compound, symmetry, method, remark, highest phonon wavenumber at q = 0 (without LO–TO splitting) [cm^-1]
Y2Co5P2, P4/mmm, PBEsol, without LO-TO splitting, 454
Mg2La2Sb2O, I4/mmm, PBEsol, without LO-TO splitting, 305
UIrGa5, P4/mmm, SevenNet-0 (machine-learned potential), without LO-TO splitting, 216
ordered SrS0.25Se0.75, Cmmm, PBEsol, without LO-TO splitting, 194